Relaxed structures from a DFT study of a free-standing (011) film of 8 cation layers cut from antipolar orthorhombic (Pbca) Hf0.5Zr0.5O2; indexed on a 10.0 × 5.2 × 5.1 Å cell, Hf and Zr in alternate planes, with 3 H2O taken up on each face per 73 Å² cell

They can include metastable forms, forms that only their symmetry keeps from distorting, and reference structures, such as a clean host or a free molecule. Many lattices were held, and may come from another functional. Learned potentials proposed many of the starting structures, and made any amorphous part.

A film (12 H, 16 Hf, 70 O and 16 Zr atoms), relaxed in r2SCAN+rVV10:
114
Lattice="7.2856 0 0 0 10.0227 0 0 0 32.2" pbc="T T F"
H 3.524 0.964 6.979
H 3.575 7.236 7.305
O 3.048 1.117 7.793
O 4.117 6.806 7.972
H 0.006 2.881 8.113
O 6.643 2.314 8.535
O 1.345 7.067 8.837
H 1.301 8.038 8.797
H 5.476 7.868 8.994
H 4.604 3.108 9.066
Zr 3.118 1.058 9.736
Zr 3.238 6.154 9.677
O 5.082 0.279 9.836
O 4.013 2.991 9.831
O 6.045 7.869 9.788
O 1.397 9.8 9.811
O 1.583 4.886 9.877
O 5.281 5.259 9.886
Hf 7.017 1.064 10.041
Hf 7.17 6.104 10.049
O 1.438 2.173 10.615
O 3.27 7.864 10.717
Zr 5.086 3.906 11.515
Zr 5.024 8.868 11.476
O 6.118 2.118 11.623
O 0.556 7.137 11.636
O 3.363 0.156 11.711
Hf 1.709 3.851 11.734
O 7.038 4.735 11.651
O 3.369 5.217 11.65
Hf 1.651 8.875 11.754
O 7.012 9.745 11.754
O 3.387 2.836 12.488
O 5.205 7.102 12.55
O 1.558 0.227 13.421
Zr 6.91 1.17 13.378
O 0.712 2.893 13.45
Zr 6.942 6.164 13.366
O 2.482 7.89 13.441
O 5.158 9.797 13.442
O 5.3 4.771 13.514
O 1.646 5.235 13.504
Hf 3.522 1.146 13.614
Hf 3.567 6.165 13.573
O 5.234 2.114 14.384
O 7.075 7.924 14.381
Zr 1.516 3.842 15.159
O 3.453 4.772 15.232
Zr 1.541 8.853 15.154
O 7.167 0.218 15.337
O 2.553 2.081 15.289
O 7.068 5.233 15.282
O 4.38 7.124 15.267
O 3.516 9.784 15.347
Hf 5.416 3.852 15.442
Hf 5.441 8.867 15.396
O 7.122 2.879 16.19
O 1.672 7.099 16.202
Zr 3.397 1.149 17.01
Zr 3.419 6.165 16.964
O 5.337 0.227 17.058
O 4.423 2.915 17.105
O 6.253 7.894 17.086
O 1.667 9.777 17.098
O 1.758 4.779 17.15
O 5.398 5.233 17.17
Hf 0.02 1.143 17.255
Hf 0.04 6.155 17.253
O 1.718 2.11 18.017
O 3.554 7.909 18.03
Zr 5.271 3.831 18.828
Zr 5.317 8.855 18.786
O 6.332 2.092 18.922
O 7.204 4.771 18.902
O 3.523 5.242 18.915
O 0.819 7.142 18.931
O 3.66 0.202 18.988
O 0.022 9.787 18.981
Hf 1.892 3.853 19.053
Hf 1.932 8.845 19.053
O 3.59 2.88 19.839
O 5.407 7.154 19.91
Zr 7.189 1.149 20.642
O 1.84 0.276 20.679
Zr 7.115 6.167 20.687
O 5.475 9.853 20.684
O 0.971 2.911 20.753
O 5.447 4.785 20.765
O 1.808 5.276 20.76
O 2.694 7.87 20.799
Hf 3.813 1.128 20.925
Hf 3.747 6.101 20.869
O 5.517 2.158 21.647
O 0.093 7.861 21.801
Zr 1.668 3.922 22.38
Zr 1.796 8.979 22.41
O 3.579 4.776 22.52
O 7.225 5.118 22.541
O 4.831 7.03 22.509
O 0.094 0.231 22.608
O 2.781 2.117 22.59
Hf 5.703 8.95 22.643
O 3.794 9.744 22.553
Hf 5.591 3.838 22.697
H 3.363 2.134 23.376
H 4.484 6.708 23.35
H 0.166 1.934 23.541
O 0.135 2.908 23.522
O 2.043 8.1 24.161
O 4.684 3.216 24.386
O 5.789 8.801 24.588
H 2.703 8.193 24.851
H 5.204 2.751 25.047
H 6.507 8.813 25.221

A film (12 H, 16 Hf, 70 O and 16 Zr atoms), relaxed in r2SCAN+rVV10:
114
Lattice="7.2856 0 0 0 10.0227 0 0 0 32.4" pbc="T T F"
H 3.516 0.988 7.007
H 3.558 7.259 7.331
O 3.024 1.133 7.813
O 4.099 6.826 7.997
H 7.276 2.885 8.12
O 6.627 2.319 8.544
H 1.278 8.048 8.81
O 1.322 7.077 8.853
H 5.452 7.877 9.012
H 4.574 3.129 9.083
Zr 3.217 6.167 9.698
Zr 3.094 1.074 9.757
O 6.022 7.883 9.806
O 1.375 9.815 9.83
O 5.058 0.294 9.853
O 3.988 3.007 9.851
O 1.561 4.9 9.897
O 5.259 5.271 9.907
Hf 6.993 1.079 10.058
Hf 7.148 6.117 10.068
O 1.413 2.187 10.634
O 3.247 7.877 10.736
Zr 5.063 3.919 11.538
Zr 5.002 8.882 11.493
O 6.094 2.131 11.641
O 3.341 0.168 11.729
O 7.016 4.749 11.671
O 3.347 5.231 11.67
O 0.533 7.151 11.655
Hf 1.686 3.865 11.752
Hf 1.628 8.889 11.771
O 6.989 9.759 11.771
O 3.364 2.848 12.506
O 5.182 7.116 12.568
O 1.536 0.24 13.438
Zr 6.888 1.181 13.396
Zr 6.918 6.177 13.386
O 0.688 2.905 13.469
O 5.276 4.784 13.534
O 1.623 5.248 13.523
O 2.458 7.903 13.459
O 5.136 9.809 13.46
Hf 3.5 1.158 13.631
Hf 3.544 6.179 13.592
O 5.212 2.127 14.403
O 7.052 7.937 14.4
Zr 1.494 3.854 15.175
Zr 1.518 8.864 15.171
O 2.533 2.094 15.306
O 3.431 4.784 15.251
O 7.046 5.244 15.301
O 4.36 7.135 15.285
O 7.144 0.231 15.354
Hf 5.419 8.88 15.415
O 3.493 9.796 15.364
Hf 5.393 3.864 15.461
O 7.099 2.892 16.211
O 1.65 7.112 16.22
Zr 3.377 1.162 17.025
Zr 3.4 6.176 16.985
O 5.315 0.239 17.074
O 4.402 2.928 17.126
O 6.23 7.906 17.105
O 1.642 9.794 17.113
O 1.739 4.791 17.168
O 5.377 5.244 17.188
Hf 7.28 1.157 17.275
Hf 0.019 6.167 17.27
O 1.698 2.122 18.034
O 3.534 7.925 18.037
Zr 5.254 3.842 18.848
Zr 5.293 8.862 18.806
O 6.308 2.099 18.948
O 7.186 4.778 18.917
O 3.507 5.252 18.936
O 0.797 7.153 18.946
O 3.644 0.216 19.003
O 7.275 9.796 19
Hf 1.874 3.865 19.068
Hf 1.907 8.86 19.057
O 3.572 2.889 19.861
O 5.385 7.159 19.924
O 1.817 0.279 20.677
Zr 7.17 1.152 20.668
Zr 7.102 6.177 20.701
O 5.442 9.856 20.724
O 0.95 2.917 20.767
O 5.435 4.8 20.788
O 1.791 5.288 20.775
O 2.677 7.888 20.789
Hf 3.788 1.142 20.944
Hf 3.732 6.114 20.898
O 5.498 2.166 21.678
O 0.054 7.866 21.812
Zr 1.652 3.926 22.388
Zr 1.812 8.96 22.414
O 3.562 4.761 22.526
O 4.782 7.056 22.548
O 0.108 0.219 22.627
O 2.758 2.119 22.605
O 7.215 5.134 22.569
O 3.751 9.744 22.592
Hf 5.571 3.857 22.722
Hf 5.697 8.959 22.666
H 4.234 6.901 23.335
H 3.344 2.142 23.389
O 0.121 2.922 23.546
H 0.155 1.949 23.578
O 2.149 7.65 23.887
H 1.497 7.103 24.334
O 4.667 3.214 24.406
O 5.793 8.863 24.604
H 5.2 2.754 25.059
H 5.263 8.949 25.393

A film (12 H, 16 Hf, 70 O and 16 Zr atoms), relaxed in r2SCAN+rVV10:
114
Lattice="7.2856 0 0 0 10.0227 0 0 0 32.5" pbc="T T F"
H 3.49 0.981 7.013
H 3.556 7.252 7.346
O 3.019 1.138 7.829
O 4.099 6.82 8.011
H 7.281 2.883 8.142
O 6.629 2.317 8.562
H 1.278 8.046 8.83
O 1.322 7.075 8.869
H 5.454 7.876 9.028
H 4.571 3.126 9.098
Zr 3.217 6.163 9.713
Zr 3.093 1.069 9.771
O 6.023 7.879 9.823
O 1.374 9.81 9.845
O 5.058 0.289 9.867
O 3.987 3.003 9.867
O 1.561 4.895 9.911
O 5.259 5.268 9.921
Hf 6.992 1.073 10.074
Hf 7.148 6.113 10.082
O 1.413 2.181 10.651
O 3.247 7.873 10.752
Zr 5.001 8.877 11.51
Zr 5.063 3.915 11.551
O 3.341 0.165 11.744
O 6.094 2.126 11.657
O 7.016 4.744 11.685
O 3.346 5.227 11.685
O 0.534 7.146 11.67
Hf 1.687 3.86 11.768
Hf 1.627 8.884 11.787
O 6.988 9.754 11.788
O 3.364 2.844 12.523
O 5.182 7.111 12.584
Zr 6.888 1.177 13.412
Zr 6.919 6.172 13.4
O 1.536 0.235 13.455
O 0.688 2.901 13.485
O 5.277 4.779 13.548
O 1.623 5.244 13.538
O 2.458 7.898 13.475
O 5.136 9.805 13.476
Hf 3.5 1.154 13.648
Hf 3.544 6.173 13.608
O 5.212 2.121 14.419
O 7.053 7.932 14.415
Zr 1.494 3.849 15.192
Zr 1.519 8.859 15.187
O 2.532 2.089 15.323
O 3.432 4.779 15.266
O 7.046 5.238 15.316
O 4.359 7.13 15.3
O 7.144 0.226 15.37
Hf 5.418 8.875 15.431
O 3.493 9.791 15.38
Hf 5.393 3.858 15.476
O 7.099 2.887 16.227
O 1.65 7.105 16.235
Zr 3.377 1.156 17.042
Zr 3.401 6.171 17
O 5.315 0.234 17.089
O 4.402 2.922 17.142
O 6.23 7.9 17.12
O 1.643 9.788 17.13
O 1.739 4.785 17.184
O 5.377 5.239 17.204
Hf 7.28 1.151 17.29
Hf 0.019 6.161 17.284
O 1.697 2.116 18.051
O 3.534 7.92 18.052
Zr 5.294 8.857 18.822
Zr 5.254 3.836 18.864
O 7.187 4.772 18.931
O 3.647 0.21 19.02
O 6.308 2.094 18.964
O 3.507 5.246 18.952
O 0.798 7.147 18.96
O 7.275 9.79 19.015
Hf 1.875 3.859 19.084
Hf 1.908 8.854 19.073
O 3.572 2.882 19.876
O 5.383 7.153 19.94
O 1.818 0.274 20.69
Zr 7.172 1.146 20.682
Zr 7.103 6.173 20.714
O 5.444 9.851 20.743
O 0.951 2.913 20.784
O 5.437 4.795 20.803
O 1.791 5.283 20.791
O 2.681 7.884 20.804
Hf 3.731 6.108 20.914
Hf 3.79 1.137 20.961
O 5.497 2.162 21.696
O 0.052 7.871 21.806
Zr 1.653 3.922 22.405
Zr 1.812 8.957 22.43
O 3.563 4.752 22.54
O 0.109 0.223 22.639
O 2.757 2.112 22.623
O 7.217 5.133 22.587
O 4.785 7.044 22.567
O 3.751 9.737 22.612
Hf 5.573 3.855 22.736
Hf 5.698 8.946 22.676
H 3.34 2.128 23.408
H 4.252 6.883 23.363
H 0.158 1.941 23.574
O 0.123 2.916 23.562
O 2.108 7.618 23.881
H 1.436 7.057 24.277
O 4.672 3.226 24.429
O 5.848 8.794 24.599
H 5.214 2.783 25.087
H 5.85 9.138 25.487
